Simulation summary

Task: estimate the GGA-PBE result for V2CN (P4/mmm, #123).
Answer: unit cell dimension a 2.928 Å, cell length c 4.160 Å, density 5.955 g/cm³, average distance from each atom to its closest neighbor 2.070 Å and closest atom–atom distance 2.070 Å

Task: estimate the GGA-PBEsol result for the neutral hafnium vacancy in ordered Hf0.5Zr0.5O2 (C2/m, #12) (supercell size: 36 atoms).
Answer: average displacement of first-nearest-neighbor atoms away from the defect site 0.228 Å and displacement d_max of the most displaced host atom 0.421 Å

Task: estimate the GGA-PBEsol result for LuHf2Zr (P-6m2, #187).
Answer: lowest ω_opt(Γ) (< 0 if imaginary) 54.35 cm⁻¹

Q: What does r²SCAN give for the (110) surface of YPtSb (F-43m) (9.2 Å film)?
A: The surface energy is 1.24 J m⁻².